{"compound": "gas-phase ion-pair process e⁻ + AlH(NCO) → AlH⁺ + NCO⁻ + e⁻", "method": "r2SCAN-D4//ωB97X-D3(BJ)", "remark": "not checked against measurements", "thermochemical threshold at 0 K [eV]": 8.72}
{"compound": "amorphous 1:3:2 indium-gallium-zinc oxide", "system": "O atom (bonded to 2 Ga and 1 Zn; 3.42 Å from the defect) at an O vacancy (charge +2; the missing O was bonded to 1 In, 1 Ga and 1 Zn; nearest metals In at 2.2 Å, Ga at 2.5 Å, Zn at 2.7 Å, Zn at 3.0 Å and Ga at 3.8 Å)", "method": "LAK on r2SCAN geometries", "remark": "such values missed their lab check; a learned potential made the glass; includes a lasting rearrangement of the glass", "¹⁷O quadrupole coupling C_Q (eQV_zz/h) [MHz]": 3.22}
{"compound": "bare GaN(10-10) surface", "system": "reaction In (adatom) + Ga (top layer) → In (top layer) + Ga (adatom) (an adatom's exchange into the top layer), periodic surface cell, 1.32 nm²", "method": "transition-state theory on r2SCAN+rVV10", "remark": "not checked against measurements", "log10(k/s⁻¹) at 700 °C": 2.5, "log10(k/s⁻¹) at 900 °C": 4.3, "log10(k/s⁻¹) at 1100 °C": 5.5}
{"compound": "amorphous In-Ga-Zn oxide (In:Ga:Zn = 3:2:1)", "system": "In atom (bonded to 6 O; 2.44 Å from the defect) at an O vacancy (charge +2; the missing O was bonded to 2 In and 1 Ga; nearest metals In at 2.0 Å, In at 2.4 Å, Ga at 2.6 Å, Ga at 3.0 Å and Ga at 3.4 Å)", "method": "HSE06 on r2SCAN geometries", "remark": "such values missed their lab check, which had only other elements; a learned potential made the glass", "C_Q(¹¹⁵In) [MHz]": -163}
{"compound": "freestanding (-111)-oriented monoclinic HfO2 (P21/c) thin film with a thickness of 5 cation layers", "system": "1 O_ads (peroxide)/44 Å² on each face", "method": "one-shot HSE06 on r2SCAN+rVV10 orbitals and geometries", "remark": "not checked against measurements; the k-mesh can miss a band edge", "bulk-referenced electron affinity (average of the two surfaces) [eV]": 2.45}
{"compound": "the gas-phase dissociative ionization e⁻ + YFCl2 → YCl2⁺ + F + 2 e⁻", "method": "ωB97M-V//ωB97X-D3(BJ)", "remark": "not checked against measurements", "thermochemical threshold at 0 K [eV]": 13.39}
{"compound": "short-circuited Mo(110)/wurtzite Al0.67Sc0.33N(0001)/Mo(110) capacitor", "system": "8 cation planes thick, ordered alloy with zigzag chains of the rarer cation, bcc Mo strained to fit the film, abrupt single-domain model, with 1 N added for each outermost cation at its top interface, polarized toward the top interface, planes counted from the interface that the polarization points away from", "method": "r2SCAN+rVV10", "remark": "not checked against measurements", "DOS at the Fermi level in cation layer 1 [per eV per cation]": 0.040, "DOS at the Fermi level in cation layer 2 [per eV per cation]": 0.0038, "DOS at the Fermi level in cation layer 3 [per eV per cation]": 0.00049, "DOS at the Fermi level in cation layer 4 [per eV per cation]": 5.9e-05, "DOS at the Fermi level in cation layer 5 [per eV per cation]": 5.8e-05, "DOS at the Fermi level in cation layer 6 [per eV per cation]": 0.00035}
{"compound": "fluorinated wurtzite ZnO(0001) (5.6 bridging F/nm²) after adsorption of 7.4 HF/nm²", "system": "removal of one surface atom as H2O(g), 1.08 nm^2 surface supercell", "method": "r2SCAN+rVV10", "remark": "not checked against measurements; a rebuilt layer, which a real surface needn't reach; an upper bound; the polar slab has an unscreened field", "removal energy at the easiest site found, with any ligands taken from the surface [eV]": 1.15}
{"compound": "the reaction RhH(PF3)* → Rh(PF3)* + H* on Al/Rh-terminated RhAl(110)", "method": "rev-vdW-DF2", "remark": "this method missed its lab check", "activation energy (Ea) relative to the adsorbed reactant state [eV]": 0.28}
{"compound": "aqueous conversion of [Co(C5H5N)(H2O)5]²⁺ (octahedral, quartet, ligand bound by 1 ring N) to [Co(C5H5N)(H2O)4]²⁺ (trigonal bipyramidal, quartet, ligand bound by 1 ring N)", "system": "balanced by liquid water; ligand, in any protonation state: pyridine", "method": "LC-ωPBE-D3(BJ)/SMD//B3LYP-D4 with no outer waters", "remark": "not checked against measurements", "ΔG° at 25 °C [kJ/mol]": 13.9}
{"compound": "zinc-blende Si0.5Ge0.5", "system": "complex of a hydrogen interstitial defect and a phosphorus-for-silicon substitution, an ordered alloy, charge 0, atom: Ge with 3 Si at 2.42 Å and 1 P at 2.73 Å, 2.7 Å from the defect", "method": "r2SCAN ΔSCF", "remark": "such values missed their lab check; one k-point can split like atoms by about 0.3 eV", "Ge 2p binding energy shift with respect to the pristine bulk [eV]": -0.57, "initial-state Ge 2p binding-energy shift with respect to the pristine crystal [eV]": -0.45, "final-state contribution to the Ge 2p core-level shift relative to the perfect crystal [eV]": -0.12}
{"compound": "gas-phase dissociative electron attachment e⁻ + GeMe3Cl → GeMe3 + Cl⁻", "method": "r2SCAN-D4//ωB97X-D3(BJ)", "remark": "not checked against measurements", "thermochemical threshold at 0 K [eV]": 0.87}
{"compound": "La-doped HfO2/SiO2 on Si(001)", "system": "O atom (bonded to 2 Si at 1.64 to 1.70 Å with an angle of 128°; 3.2 Å from the defect's centre; 1.4 Å into the amorphous SiO2 from the Si/SiO2 interface at the channel's upper face) at a Si dangling bond (backed by three Si) (charge -1; 0.4 Å into the Si from the Si/SiO2 interface at the channel's upper face) in a stack", "method": "r2SCAN ΔSCF on HSE06 geometries", "remark": "atoms' shifts narrowly missed their lab check; one small model of the interface", "XPS binding-energy shift of O 1s from the same atom's defect-free value [eV]": -0.46}
{"compound": "β-SiC", "system": "complex of a hydrogen interstitial defect and a hydrogen interstitial defect, minimum-energy configuration at every charge state", "method": "DFT-HSE06", "remark": "the pair may not be bound; it may have changed its form; not checked against measurements", "(+2/0) transition level above the valence band maximum under -2% biaxial (001) in-plane strain, for the lowest-energy orientation [eV]": 0.847}
{"compound": "GaAs (F-43m) with C on 6.25% of the As sites (1.4×10²¹ cm⁻³)", "system": "periodic array of neutral dopants, at the undoped r2SCAN lattice, no spin-orbit coupling", "method": "HSE06 on r2SCAN geometries", "remark": "not checked against measurements", "energy separation of the L valley from the lowest conduction band minimum in the undoped crystal [eV]": 0.414, "doping shift ΔEL − ΔEc of the CB valley at L relative to the band edge [eV]": 0.188}
{"compound": "Ru_5/CH3–Si(111) (one CH3 on each top-layer Si atom)", "system": "most stable configuration found, no reaction with the surface", "method": "r2SCAN+rVV10", "remark": "this method missed its lab check; a much lower form may have been missed; rests on an intact structure that is metastable against reacting with the surface", "binding energy relative to separate adsorbed clusters of 3 and 2 atoms (positive if bound) [eV]": 5.07}
{"compound": "gas-phase dissociative ionization e⁻ + (CH2SiCl2)2 → C2H3Cl4Si2⁺ (SMILES Cl[Si]1(Cl)[CH][Si](Cl)(Cl)C1) (rearranged) + H + 2 e⁻", "system": "parent molecule: 1,1,3,3-tetrachloro-1,3-disilacyclobutane", "method": "B2GP-PLYP-D3(BJ)//ωB97X-D3(BJ)", "remark": "not checked against measurements", "thermochemical threshold at 0 K [eV]": 12.61}
{"compound": "isolated neutral Br–Pd diatomic system", "system": "unrestricted formalism, lowest electronic state obtained", "method": "scalar-relativistic r2SCAN", "spin-squared expectation value ⟨S²⟩ at 1.3 Å": 0.75, "spin-squared expectation value ⟨S²⟩ at 1.4 Å": 0.75, "spin-squared expectation value ⟨S²⟩ at 1.5 Å": 0.75, "spin-squared expectation value ⟨S²⟩ at 1.6 Å": 0.75, "spin-squared expectation value ⟨S²⟩ at 1.8 Å": 0.76, "spin-squared expectation value ⟨S²⟩ at 2 Å": 0.76}
{"compound": "A-La2O3", "system": "oxygen vacancy, charge +1, spin 1/2, on the O site with 6 La at a mean 2.73 Å, about D3d symmetry, nucleus: La with 7 O at 2.35 to 2.75 Å, 3.82 Å from the atom with the most spin, mean of 6 alike", "method": "DD-PBE0 on HSE06 geometries", "remark": "the isotropic part lacks core polarization", "A_iso(¹³⁹La) [MHz]": 10.2, "¹³⁹La dipolar hyperfine term A_dip (A∥ = A_iso + 2A_dip) [MHz]": 0.17}
{"compound": "a free-standing (101) film of 8 cation layers cut from polar orthorhombic (Pca21) ZrO2", "system": "polar axis c, bare", "method": "r2SCAN+rVV10", "remark": "this method missed its lab check; it may have no barrier to the lower form; only metastable", "Δd_1,2/d_bulk (cation layers counted from the positive-polarization face) [%]": -23.4, "Δd_2,3/d_bulk (cation layers counted from the positive-polarization face) [%]": 10.0, "Δd_3,4/d_bulk (cation layers counted from the positive-polarization face) [%]": -3.1, "Δd_4,5/d_bulk (cation layers counted from the positive-polarization face) [%]": -1.9, "Δd_5,6/d_bulk (cation layers counted from the positive-polarization face) [%]": 3.2, "Δd_6,7/d_bulk (cation layers counted from the positive-polarization face) [%]": 6.1}
{"compound": "a-HfO2/a-In2O3 stack", "system": "In atom (bonded to 4 O at 2.07 to 2.42 Å and 1 N at 2.10 Å; bonded to the added N; 2.3 Å into the amorphous In2O3 from the interface) at an O vacancy with added NH (charge 0; 1.0 Å into the amorphous In2O3 from the interface) in a stack", "method": "r2SCAN ΔSCF on HSE06 geometries", "remark": "atoms' shifts narrowly missed their lab check; one small model of the interface", "In 3d core-level shift with respect to the mean binding energy in the interior of a-In2O3 without the defect [eV]": -0.35}
{"compound": "bond-breaking step that turns adsorbed AlClI into adsorbed AlCl plus iodine adatom on Al/Co-terminated CoAl(110)", "method": "harmonic transition-state theory on rev-vdW-DF2", "remark": "this method missed its lab check on barriers", "log10 of the reverse rate constant in s⁻¹ at 300 °C, per site at unit coverages": 9.5}
{"compound": "gas-phase reaction Ge(OMe)4 + NH3 → Ge(NH2)(OMe)3 + MeOH", "method": "CCSD(T)//PBE0-D3(BJ)", "remark": "not checked against measurements; the barrier from the reactants' complex may be much higher", "one-step barrier height in enthalpy at 298 K with respect to the free reactants [kJ/mol]": 74.2}
{"compound": "amorphous oxide of In and Zn in the atomic ratio 1:2", "system": "O atom (bonded to 2 In and 2 Zn; 4.00 Å from the defect) at interstitial H (charge -1; as H on metal; nearest metals In at 1.9 Å, In at 1.9 Å, In at 3.1 Å, Zn at 3.1 Å and Zn at 3.2 Å)", "method": "HSE06 on r2SCAN geometries", "remark": "such values missed their lab check; a learned potential made the glass; usually not the lowest form at this charge", "¹⁷O quadrupole coupling C_Q (eQV_zz/h) [MHz]": -1.45}
{"compound": "Ta2O5 glass", "system": "reaction Ta-O + NH3 → Ta-NH2 + H-O of one molecule with one Ta-O bond, for one 2.04 Å Ta–O bond chosen for its low-energy transition state, attacked Ta coordinated by 6 O, leaving O by 2 Ta, Ta–O–Ta angle 110°", "method": "r2SCAN on r2SCAN+rVV10 geometries", "remark": "barely checked against measurements; a learned potential made the glass; other bonds change too; probably about 0.2 eV too low, to judge by coupled cluster on molecules; the search is unsure in glasses with a metal; includes the molecule's move from another atom, where it may react more easily; the attacked bond doesn't fully break", "reaction barrier measured from the molecule's most stable state beside the bond [eV]": 0.65}
{"compound": "amorphous InGaZnO4 cooled from the melt at 3 K/ps", "system": "O atom (bonded to 1 In and 2 Ga; 2.55 Å from the defect) at an O vacancy holding two H (charge 0; as two H on metals; the missing O was bonded to 2 In, 1 Ga and 1 Zn; nearest metals Ga at 1.7 Å, Zn at 2.0 Å, In at 2.2 Å, In at 2.6 Å and Zn at 3.3 Å)", "method": "LAK on r2SCAN geometries", "remark": "such values missed their lab check; a learned potential made the glass", "¹⁷O quadrupole coupling C_Q (eQV_zz/h) [MHz]": 4.19}
{"compound": "corundum (Al2O3)", "system": "complex of the oxygen vacancy and a magnesium-for-aluminum substitution, minimum-energy configuration at every charge state", "method": "DD-r2SCAN", "remark": "the supercell may bias an open shell's anisotropy; not checked against measurements", "biaxial strain coefficient of the formation energy, (001) plane, tensile strain positive, charge state q = 0 [meV/%]": -99, "strain derivative of the defect formation energy for uniaxial stress along [100] (tensile strain positive), charge state 0, minimum over defect orientations [meV/%]": -56, "strain derivative of the defect formation energy for uniaxial stress along [100] (tensile strain positive), charge state 0, maximum over defect orientations [meV/%]": -11}
{"compound": "beta-Si3N4", "space_group": "P63/m", "system": "Rh on Si's site, net spin 1 μB at charge -4 and 0 μB at charge -5", "method": "DD-r2SCAN", "remark": "an unsure charge correction", "transition level (4-/5-) above Ev [eV]": 6.28, "transition level (4-/5-) below Ec [eV]": 0.68}
{"compound": "one Re atom on free-standing pristine monolayer h-BN", "system": "where it lands", "method": "r2SCAN+rVV10", "Bader charge of Re [e]": 0.03, "Hirshfeld-partitioned spin magnetization on Re [μB]": 4.93, "total spin moment of the cell [μB]": 5, "distance of closest approach between Re and N atoms [Å]": 3.18, "distance of closest approach between Re and B atoms [Å]": 3.49}
{"compound": "Pb2BiAuTe2S3", "space_group": "Pmmn", "system": "r2SCAN structure, axes a < c < b", "method": "HSE06 + Boltzmann transport with a constant relaxation time", "remark": "the same calculation in r2SCAN missed its lab check on Hall coefficients for a constant mean free path; without dispersion, so weakly bound layers or chains may lie too far apart; so anisotropic that a polycrystal's value can lie far from the mean; numerically unsure, as it hardly conducts in one direction", "295 K ordinary Hall coeff. (low field, B along a, − for electrons, + for holes) [×10⁻¹⁰ m³/C]": 4.43, "ordinary Hall effect (OHE) coefficient in a weak b-axis magnetic field at 295 K (negative for electrons) [×10⁻¹⁰ m³/C]": 8.96, "weak-field ordinary Hall constant at 295 K for a c-axis field (positive if hole-like) [×10⁻¹⁰ m³/C]": -36.7, "direction-averaged ordinary low-field Hall coefficient RH at 295 K (negative for electrons) [×10⁻¹⁰ m³/C]": -7.75}
{"compound": "decomposition of adsorbed Al(CH3)2 to adsorbed Al(CH3) and adsorbed CH3 on the Rh(211) surface", "method": "rev-vdW-DF2", "Al-C separation at the saddle point for the dissociating bond [Å]": 2.67, "transition-state imaginary-mode wavenumber with immobile slab atoms, sign dropped [cm-1]": 96, "transition-state net Bader charge of the adsorbate [e]": 1.20, "change in forward activation energy on including zero-point energy [eV]": -0.02}
{"compound": "NbBr5 + N2H4 → Nb(NH2NH)Br4 + HBr (gas-phase protonolysis)", "method": "transition-state theory with Eckart tunneling on PW6B95-D3(BJ)//ωB97X-D3(BJ)", "remark": "the same calculation in ωB97M-V missed its lab check on rates; overstated, as the saddle lies below the reactants", "log₁₀ of the rate coefficient in cm³ molecule⁻¹ s⁻¹ at 100 °C in the high-pressure limit": -11.4, "log₁₀ of the rate coefficient in cm³ molecule⁻¹ s⁻¹ at 200 °C in the high-pressure limit": -12.3, "log₁₀ of the rate coefficient in cm³ molecule⁻¹ s⁻¹ at 300 °C in the high-pressure limit": -12.9, "log₁₀ of the rate coefficient in cm³ molecule⁻¹ s⁻¹ at 400 °C in the high-pressure limit": -13.3}